Calculated properties

gaseous Ca(dmp)2, dmp: 3-dimethylaminopropyl; PBE0-D3(BJ); Ca-C distance (centre to ligand) 2.462 Å; Ca-N distance (centre to ligand) 2.492 Å; intrinsic atomic orbital charge on the central Ca 1.67 e; Bader charge on the central Ca 1.54 e
gaseous CaMe, name: methylcalcium; ωB97X-D3(BJ); Ca-C distance 2.355 Å